## SrCuBi (No. 160), silver substitutional on copper (AgCu) (7-fold site), on 1 of 8 sublattice sites
mBEEF results
remark: doubtful: it includes the strain energy of another functional's geometry
substitution energy E<sub>sub</sub>: -0.2 eV